DFT results

Compound; System; Theory; Distance from the Sr atom to its nearest neighbour, O (charge +3) [Å]; Displacement of the Sr atom from the lattice site (charge +3) [Å]; Distance from the Sr atom to its nearest neighbour, O (charge +1) [Å]; Displacement of the Sr atom from the lattice site (charge +1) [Å]; Distance from the Sr atom to its nearest neighbour, O (charge -1) [Å]; Displacement of the Sr atom from the lattice site (charge -1) [Å]
trigonal LiNbO3; Sr_Nb center; HSE06; 2.40; 0.20; 2.31; 0.26; 2.28; 0.25